Crystal & Space group & Method & Bulk modulus B0 [GPa] \\
\hline
B2 ScPt & Pm-3m & PET-OMAD-S (machine-learned potential) & 137 \\